{"formula": "α-cristobalite SiO2(101) with 4.9 Q3 silanols (single Si-OH) per nm²", "case": "reaction O-SbCl2* + H → O-SbCl* + HCl (ligand's removal by a hydrogen atom; following O-H* + SbCl3 → O-SbCl2* + HCl; the grafted Sb is bonded to one O of the surface), surface cell area 1.63 nm²", "xc": "HSE06-D3(BJ)//r2SCAN+rVV10", "remark": "not checked against measurements", "transition-state energy relative to the adsorbed state [eV]": 0.15, "transition state energy with respect to the isolated reactants [eV]": 0.11, "reverse reaction barrier relative to the adsorbed product state [eV]": 1.18, "ΔE‡_overall, largest rise from any state to a subsequent one, desorption step included [eV]": 0.42}